First-principles data

- a single Na adatom on Cu(100): transition-state theory on r2SCAN+rVV10 (remark: this method missed its lab check on barriers; only a scale, as the barrier is under 3 kT) site-to-site jump frequency per path along the easiest direction at 25 °C 9.7e+10 s⁻¹, site-to-site jump frequency per path along the easiest direction at 100 °C 1.8e+11 s⁻¹, site-to-site jump frequency per path along the easiest direction at 250 °C 3.5e+11 s⁻¹, site-to-site jump frequency per path along the easiest direction at 400 °C 5e+11 s⁻¹
- titanium adatom on iridium (111): transition-state theory on RPBE with r2SCAN+rVV10's prefactor (remark: the same calculation in r2SCAN+rVV10 missed its lab check on barriers) site-to-site jump frequency per path along the easiest direction at 25 °C 720000 s⁻¹, site-to-site jump frequency per path along the easiest direction at 100 °C 1.6e+07 s⁻¹, site-to-site jump frequency per path along the easiest direction at 250 °C 5.5e+08 s⁻¹, site-to-site jump frequency per path along the easiest direction at 400 °C 3.9e+09 s⁻¹
- a single Ge adatom on Mo(110): transition-state theory on RPBE with r2SCAN+rVV10's prefactor (remark: the same calculation in r2SCAN+rVV10 missed its lab check on barriers) site-to-site jump frequency per path along the easiest direction at 25 °C 910 s⁻¹, site-to-site jump frequency per path along the easiest direction at 100 °C 74000 s⁻¹, site-to-site jump frequency per path along the easiest direction at 250 °C 1.1e+07 s⁻¹, site-to-site jump frequency per path along the easiest direction at 400 °C 1.8e+08 s⁻¹
- isolated Cu adatom on one Pd layer pseudomorphic with Ru(0001): transition-state theory on RPBE with r2SCAN+rVV10's prefactor (remark: not checked against measurements; the added element's arrangement is assumed) site-to-site jump frequency per path along the easiest direction at 25 °C 8.9e+10 s⁻¹
- adsorbed Ru monomer on compressively strained Rh(111) (3%, biaxial): transition-state theory on RPBE with PBEsol's prefactor (remark: not checked against measurements; only a scale, as the barrier is under 3 kT) site-to-site jump frequency per path along the easiest direction at 250 °C 1.4e+11 s⁻¹, site-to-site jump frequency per path along the easiest direction at 400 °C 2.5e+11 s⁻¹
- aluminum adatom on silver (111): transition-state theory on RPBE with r2SCAN+rVV10's prefactor (remark: the same calculation in r2SCAN+rVV10 missed its lab check on barriers; only a scale, as the barrier is under 3 kT) site-to-site jump frequency per path along the easiest direction at 25 °C 3.8e+11 s⁻¹, site-to-site jump frequency per path along the easiest direction at 100 °C 5.5e+11 s⁻¹, site-to-site jump frequency per path along the easiest direction at 250 °C 8.5e+11 s⁻¹, site-to-site jump frequency per path along the easiest direction at 400 °C 1.1e+12 s⁻¹
- single adatom of Mo on a one-layer-thick MoTe2 sheet: transition-state theory on rev-vdW-DF2 with r2SCAN+rVV10's prefactor (remark: the same calculation in r2SCAN+rVV10 missed its lab check on barriers; the adatom is metastable, as it's lower once it enters or rearranges the surface; assumes that the spin changes freely along the path; functionals disagree on its spin) site-to-site jump frequency per path along the easiest direction at 25 °C 6.5e+07 s⁻¹, site-to-site jump frequency per path along the easiest direction at 100 °C 5.5e+08 s⁻¹, site-to-site jump frequency per path along the easiest direction at 250 °C 6.4e+09 s⁻¹, site-to-site jump frequency per path along the easiest direction at 400 °C 2.5e+10 s⁻¹
- a single Mo adatom on W(110) with Zn in a quarter of its top layer: transition-state theory on r2SCAN+rVV10 (remark: not checked against measurements; the added element's arrangement is assumed) site-to-site jump frequency per path along the easiest direction at 25 °C 5.4e-15 s⁻¹, site-to-site jump frequency per path along the easiest direction at 100 °C 1.3e-09 s⁻¹, site-to-site jump frequency per path along the easiest direction at 250 °C 0.0019 s⁻¹, site-to-site jump frequency per path along the easiest direction at 400 °C 4.8 s⁻¹
- one adsorbed Ir atom on the bare (100) surface of TiN: transition-state theory on rev-vdW-DF2 with r2SCAN+rVV10's prefactor (remark: the same calculation in r2SCAN+rVV10 missed its lab check on barriers) site-to-site jump frequency per path along the easiest direction at 25 °C 150 s⁻¹, site-to-site jump frequency per path along the easiest direction at 100 °C 14000 s⁻¹, site-to-site jump frequency per path along the easiest direction at 250 °C 2.5e+06 s⁻¹, site-to-site jump frequency per path along the easiest direction at 400 °C 4.4e+07 s⁻¹
- single adatom of W on a one-layer-thick WSe2 sheet: transition-state theory on HSE06//r2SCAN+rVV10 with r2SCAN+rVV10's prefactor (remark: the same calculation in r2SCAN+rVV10 missed its lab check on barriers; the adatom is metastable, as it's lower once it enters or rearranges the surface; only a scale, as the barrier is under 3 kT) site-to-site jump frequency per path along the easiest direction at 250 °C 2.8e+11 s⁻¹, site-to-site jump frequency per path along the easiest direction at 400 °C 5.3e+11 s⁻¹
- Mo monomer on Co(0001) with a quarter of the first-layer atoms replaced by Cr: transition-state theory on RPBE (remark: not checked against measurements; the added element's arrangement is assumed) site-to-site jump frequency per path along the easiest direction at 25 °C 18000 s⁻¹, site-to-site jump frequency per path along the easiest direction at 100 °C 860000 s⁻¹, site-to-site jump frequency per path along the easiest direction at 250 °C 7e+07 s⁻¹, site-to-site jump frequency per path along the easiest direction at 400 °C 8e+08 s⁻¹
- one adsorbed Al atom on the bare (10-10) surface of GaN: transition-state theory on HSE06//r2SCAN+rVV10 with r2SCAN+rVV10's prefactor (remark: the same calculation in r2SCAN+rVV10 missed its lab check on barriers) site-to-site jump frequency per path along the easiest direction at 25 °C 1.5e+07 s⁻¹, site-to-site jump frequency per path along the easiest direction at 100 °C 1.8e+08 s⁻¹, site-to-site jump frequency per path along the easiest direction at 250 °C 3.1e+09 s⁻¹, site-to-site jump frequency per path along the easiest direction at 400 °C 1.5e+10 s⁻¹
- individual copper atom adsorbed on Si(111) whose outermost atoms are each terminated by one hydrogen atom: transition-state theory on r2SCAN+rVV10 (remark: this method missed its lab check on barriers; the adatom is metastable, as it's lower once it enters or rearranges the surface) site-to-site jump frequency per path along the easiest direction at 25 °C 9.6e+10 s⁻¹
- a single S adatom on graphene: transition-state theory on rev-vdW-DF2 with r2SCAN+rVV10's prefactor (remark: the same calculation in r2SCAN+rVV10 missed its lab check on barriers) site-to-site jump frequency per path along the easiest direction at 25 °C 5.1e+08 s⁻¹, site-to-site jump frequency per path along the easiest direction at 100 °C 4.1e+09 s⁻¹, site-to-site jump frequency per path along the easiest direction at 250 °C 4.4e+10 s⁻¹, site-to-site jump frequency per path along the easiest direction at 400 °C 1.6e+11 s⁻¹
- a single Zr adatom on Zr(0001): transition-state theory on r2SCAN+rVV10 with PBEsol's prefactor (remark: this method missed its lab check on barriers; the slab's magnetism may be an artefact) site-to-site jump frequency per path along the easiest direction at 25 °C 6.7e+10 s⁻¹
- isolated Pt_ad on θ-TaN(0001) (clean, Ta termination): transition-state theory on r2SCAN+rVV10 with rev-vdW-DF2's prefactor (remark: this method missed its lab check on barriers; the program warned about an electronic state; the slab's magnetism may be an artefact) site-to-site jump frequency per path along the easiest direction at 25 °C 1300 s⁻¹, site-to-site jump frequency per path along the easiest direction at 100 °C 90000 s⁻¹, site-to-site jump frequency per path along the easiest direction at 250 °C 1.2e+07 s⁻¹, site-to-site jump frequency per path along the easiest direction at 400 °C 1.7e+08 s⁻¹